{"formula": "clean Ru(0001)", "case": "tricarbonyl(1,3-cyclohexadiene)ruthenium adsorbed on a full inhibitor layer of butanal (bound by butanal → C4H7O* + ½ H2; 3.8 per nm²), less one molecule per cell,, 1.57 nm² supercell, gas pressure 10 Pa", "xc": "transition-state theory on optB88-vdW//r2SCAN+rVV10", "remark": "not checked against measurements; it binds more strongly between the inhibitors; the inhibitors move aside, over an unknown barrier; with estimated vibrations", "log10 of the equilibrium fractional coverage by the intact molecule, ignoring reactions (250 °C)": -8.0}
{"formula": "amorphous Si3N4 with 4.3 NH2 and 4.3 NH per nm²", "case": "iodoethane adsorbed, 1.16 nm² cell, gas at 10 Pa", "xc": "transition-state theory on r2SCAN+rVV10", "remark": "not checked against measurements; one patch of a glass that a learned potential made; the slab has a lower form", "log10 of the equilibrium fractional coverage by the intact molecule, ignoring reactions (250 °C)": -7.4}
{"formula": "α-cristobalite SiO2(101) with 4.9 single silanols per nm²", "case": "aniline adsorbed, 1.63 nm² cell, gas at 10 Pa", "xc": "transition-state theory on rev-vdW-DF2//r2SCAN+rVV10", "remark": "not checked against measurements", "log10 of the equilibrium fractional coverage by the intact molecule, ignoring reactions (250 °C)": -6.6}
{"formula": "clean C54-TiSi2(001) surface", "case": "Hf(NO3)4 adsorbed, 1.57 nm² supercell, gas pressure 10 Pa", "xc": "transition-state theory on rev-vdW-DF2//r2SCAN+rVV10", "remark": "not checked against measurements; a lower, reacted state exists; a structure isn't fully relaxed; includes a rearrangement of the surface; its electronic state is in doubt; the slab has a lower form", "log10 of the equilibrium fractional coverage by the intact molecule, ignoring reactions (250 °C)": 0.0}
{"formula": "amorphous TiO2 with 4.1 OH/nm²", "case": "MoO2Cl2 adsorbed on a full inhibitor layer of acetylacetone (enol) (bound by Hacac + OH* → C5H7O2* + H2O; 2.0 per nm²), less one molecule per cell,, 1.46 nm² supercell, gas pressure 10 Pa", "xc": "transition-state theory on ωB97M-V//r2SCAN+rVV10", "remark": "not checked against measurements; a better pose may have been missed; one patch of a glass that a learned potential made; with estimated vibrations", "log10 of the equilibrium fractional coverage by the intact molecule, ignoring reactions (400 °C)": -5.0}
{"formula": "amorphous Al2O3 with 7.2 OH/nm²", "case": "Mo(CO)6 adsorbed on a full inhibitor layer of 2,2,6,6-tetramethyl-3,5-heptanedione (enol) (bound by Hthd + OH* → C11H19O2* + H2O; 1.8 per nm²), 1.11 nm² supercell, gas pressure 10 Pa", "xc": "transition-state theory on HSE06-D3(BJ)//r2SCAN+rVV10", "remark": "not checked against measurements; one patch of a glass that a learned potential made; the slab has a lower form; with estimated vibrations", "log10 of the equilibrium fractional coverage by the intact molecule, ignoring reactions (250 °C)": -9.2}
{"formula": "bare Mo(110)", "case": "MoCl5 adsorbed on a full inhibitor layer of bis(dimethylamino)dimethylsilane (bound by SiMe2(NMe2)2 → SiC6H17N2* + ½ H2; 2.0 per nm²), 1.54 nm² cell, gas at 10 Pa", "xc": "transition-state theory on r2SCAN+rVV10", "remark": "not checked against measurements; the adsorbed precursor is ionized, so this holds only at about one per cell; with estimated vibrations", "log10 of the equilibrium fractional coverage by the intact molecule, ignoring reactions (400 °C)": 0.0}
{"formula": "hydroxylated m-ZrO2(-111), bridging OH coverage 4.5 nm⁻²", "case": "HfCl4 adsorbed on a full inhibitor layer of bis(dimethylamino)dimethylsilane (bound by SiMe2(NMe2)2 + H* → SiC4H12N* + C2H7N; 2.3 per nm²), less one molecule per cell,, 1.33 nm² supercell, gas pressure 10 Pa", "xc": "transition-state theory on rev-vdW-DF2//r2SCAN+rVV10", "remark": "not checked against measurements; with estimated vibrations", "log10 of the equilibrium fractional coverage by the intact molecule, ignoring reactions (250 °C)": 0.0}
{"formula": "amorphous MoO3 with 4.1 OH per nm² (a model of molybdenum's native oxide)", "case": "H2 adsorbed, 1.46 nm² cell, gas at 10 Pa", "xc": "transition-state theory on r2SCAN+rVV10", "remark": "not checked against measurements; one patch of a glass that a learned potential made", "log10 of the equilibrium fractional coverage by the intact molecule, ignoring reactions (250 °C)": -7.9}
{"formula": "MoF6-reacted AlN(0001) (N-H* → N-MoF5*, HF byproduct) with an initial termination of NH2 on 3/4 and NH3 on 1/4 of the top Al sites", "case": "H2 adsorbed, 1.00 nm² supercell, gas pressure 10 Pa", "xc": "transition-state theory on rev-vdW-DF2//r2SCAN+rVV10", "remark": "not checked against measurements; the polar slab has an unscreened field; the precursor's own reaction is doubtful; the reference surface relaxed to a lower form", "log10 of the equilibrium fractional coverage by the intact molecule, ignoring reactions (250 °C)": -7.9}
{"formula": "amorphous WO3 slab with a surface OH density of 4.1 per nm², modeling the native oxide on tungsten", "case": "HfCl4 adsorbed on a full inhibitor layer of (dimethylamino)trimethylsilane (bound by SiMe3(NMe2) + H* → SiC3H9* + C2H7N; 2.7 per nm²), 1.46 nm² supercell, gas pressure 10 Pa", "xc": "transition-state theory on r2SCAN+rVV10", "remark": "not checked against measurements; one patch of a glass that a learned potential made; with estimated vibrations", "log10 of the equilibrium fractional coverage by the intact molecule, ignoring reactions (250 °C)": -9.5}
{"formula": "TiN(111), with a full layer of O in the places of the next N, and H on one O in three", "case": "HfCl4 adsorbed on a full inhibitor layer of trimethoxy(propyl)silane (bound by Si(nPr)(OMe)3 + H* → SiC5H13O2* + CH4O; 1.8 per nm²), less one molecule per cell,, 1.62 nm² cell, gas at 10 Pa", "xc": "transition-state theory on r2SCAN+rVV10", "remark": "not checked against measurements; with estimated vibrations", "log10 of the equilibrium fractional coverage by the intact molecule, ignoring reactions (250 °C)": 0.0}
{"formula": "amorphous Ta2O5 with 4.7 OH per nm²", "case": "tricarbonyl(trimethylenemethane)ruthenium adsorbed on a full inhibitor layer of butanethiol (bound by BuSH + OH* → C4H9S* + H2O; 3.1 per nm²), 1.27 nm² cell, gas at 10 Pa", "xc": "transition-state theory on r2SCAN+rVV10", "remark": "not checked against measurements; one patch of a glass that a learned potential made; the slab has a lower form; with estimated vibrations", "log10 of the equilibrium fractional coverage by the intact molecule, ignoring reactions (250 °C)": -7.8}
{"formula": "amorphous HfO2 with 6.7 OH/nm²", "case": "tetrakis(dimethylamido)hafnium adsorbed on a full inhibitor layer of iodoethane (bound by EtI → C2H5* + I*; 1.7 per nm²), less one molecule per cell,, 1.19 nm² supercell, gas pressure 10 Pa", "xc": "transition-state theory on rev-vdW-DF2//r2SCAN+rVV10", "remark": "not checked against measurements; one patch of a glass that a learned potential made; with estimated vibrations", "log10 of the equilibrium fractional coverage by the intact molecule, ignoring reactions (250 °C)": -8.4}
{"formula": "clean W(110)", "case": "bis(cyclopentadienyl)dihydridomolybdenum adsorbed on a full inhibitor layer of acetylacetone (enol) (bound by Hacac → C5H7O2* + ½ H2; 2.7 per nm²), 1.48 nm² supercell, gas pressure 10 Pa", "xc": "transition-state theory on optB88-vdW//r2SCAN+rVV10", "remark": "not checked against measurements; with estimated vibrations", "log10 of the equilibrium fractional coverage by the intact molecule, ignoring reactions (250 °C)": -7.4}
{"formula": "Cu2O(100) with 5.6 bridging OH per nm² (a model of copper's native oxide)", "case": "3-hexyne adsorbed, 1.43 nm² cell, gas at 10 Pa", "xc": "transition-state theory on r2SCAN+rVV10", "remark": "not checked against measurements", "log10 of the equilibrium fractional coverage by the intact molecule, ignoring reactions (250 °C)": -5.7}